{"formula": "AsGa", "case": "tungsten replacing gallium, net charge -1 e", "xc": "r2SCAN", "remark": "such values missed their lab check, which had only other elements; one k-point can split like atoms by about 0.3 eV", "initial-state Ga 2p core-level shift (CLS) in binding energy vs. pristine bulk, mean over 11 atoms 4.0 Å from the defect centre [eV]": -0.33}